First-principles data

cubic barium indium tantalate (Ba2InTaO6) (Fm-3m) / r2SCAN / formation enthalpy: -2.98 eV/atom
cubic AlTi7N8 (Fm-3m) / r2SCAN / formation enthalpy: -1.83 eV/atom
rhombohedral CdAlBiTe (R3m) / HSE06+D3 / formation enthalpy: -0.20 eV/atom
GaAlO2 (R-3m) / r2SCAN / formation enthalpy: -2.41 eV/atom
orthorhombic lanthanum dititanate (La2Ti2O7) (Cmc21) / HSE06 / formation enthalpy: -3.48 eV/atom
orthorhombic Ba3ZnO4 (Pnma) / r2SCAN / formation enthalpy: -2.42 eV/atom
ilmenite-type TlSbO3 / HSE06+D3 / formation enthalpy: -1.27 eV/atom
Ag2BeSiTe4 (I-4) / HSEsol / formation enthalpy: -0.24 eV/atom
monoclinic Na2BeSiO4 (P21/c) / r2SCAN / formation enthalpy: -2.68 eV/atom
orthorhombic Cu2S3 (Fdd2) / r2SCAN+rVV10 / formation enthalpy: -0.09 eV/atom
monoclinic Ra8In8O19 (Cm) / r2SCAN / formation enthalpy: -2.18 eV/atom
double perovskite Ba2NiMoO6 (Fm-3m) / r2SCAN+U / formation enthalpy: -2.49 eV/atom